With HSE06 ΔSCF on r2SCAN+rVV10 geometries, we obtain for a surface Hf atom (bonded to 4 F and 4 O; 2.3 Å below the adsorbate-free surface's top heavy atom) beside intact adsorbed H2O2 on F-terminated m-HfO2(-111) (18.3 F nm⁻²) (surface coverage 0.76 nm⁻²) (remark: its lab check passed, but had no case like this; the surface is metastable, as it has a lower form; a bond of the surface opens; less sure for a transition metal in a compound) a binding energy offset of the hafnium 4f7/2 photoemission peak from the substrate's own peak of 1.13 eV.